Calculated properties

Q: What does optB88-vdW//r²SCAN+rVV10 give for the reaction O-H* + Hf(MeCp)2Me(OMe) → O-Hf(MeCp)2Me* + MeOH (Hf(MeCp)2Me(OMe) = methoxo(methyl)bis(methylcyclopentadienyl)hafnium) at a full inhibitor layer of bis(dimethylamino)dimethylsilane (bound by SiMe2(NMe2)2 + H* → SiC4H12N* + C2H7N; 2.1 per nm²), less one molecule per cell, on a-SiO2 with a surface OH coverage of 4.1 per nm² (1.45 nm² cell) (remark: not checked against measurements; one patch of a glass that a learned potential made; the reference layer relaxed to a lower form; the slab has a lower form)?
A: The transition-state energy referenced to the reactants at infinite separation is -0.44 eV, the activation barrier from the adsorbed state is 0.81 eV, the ΔE‡ shift of the TS level by the inhibitor (inhibited − uninhibited, best site on each) is 0.73 eV, the reaction energy before product desorption, relative to the separated reactants is -0.68 eV and the ΔE_rxn (separated reactants → separated products) is -0.57 eV.